Computed values

- V2CoRh (#123): r²SCAN interband imaginary permittivity ε″ at 0.5 eV 70, interband imaginary permittivity ε″ at 0.75 eV 41, interband imaginary permittivity ε″ at 1 eV 35, interband imaginary permittivity ε″ at 1.25 eV 33, interband imaginary permittivity ε″ at 1.5 eV 40, interband imaginary permittivity ε″ at 2 eV 33
- YPdSi2 (#63): r²SCAN interband imaginary permittivity ε″ at 3 eV 12, interband imaginary permittivity ε″ at 5 eV 8.3